First-principles data

Al5Mo (space group R-3c) / r2SCAN + SOC (remark: not checked against measurements) / square of the intraband plasma energy along the a axis: 15.0 eV² / squared Drude plasma frequency (ħω_p)² along c: 17.3 eV²
yttrium copper silicide (YCu2Si2) (space group No. 139) / DFT-PBEsol (remark: not checked against measurements) / square of the intraband plasma energy along the a axis: 25.5 eV² / squared Drude plasma frequency (ħω_p)² along c: 26.8 eV²